First-principles data

HSEsol gives a (100)-oriented surface of SrPdAuSn2 (space group P4/nmm, tetragonal) (4.7 Å film) a work function of 3.67 eV.
TM predicts that a (110)-oriented film of Fr3Bi (about 10 Å thick) has a work function of 2.28 eV.
GGA-PBEsol gives a (110)-oriented surface of LaY4Au5 (space group P4/mmm, tetragonal) (5.0 Å film) a work function of 3.18 eV.
r²SCAN gives the (101) surface of Sc5RhAg4 (space group P4/mmm) (6.5 Å film) a work function of 3.33 eV.
HSE predicts that a (10-10)-oriented surface of Ta2PdAl3 (space group P63/mmc, hexagonal) (4.5 Å film) has a work function of 4.38 eV.
SCAN+rVV10 predicts that a (100)-oriented surface of Ba2IrO4 (space group I4/mmm, tetragonal) (10.0 Å film) has a work function of 3.24 eV.
r²SCAN predicts that a (100)-oriented film of Hf2IrSi2 (about 8 Å thick (on the ordered crystal's own axes), with Ru for the outermost Ir) has a work function of 4.35 eV.
HSE predicts that the (010) surface of In4AsSb3 (space group C2/m) (8.3 Å film) has a work function of 4.72 eV.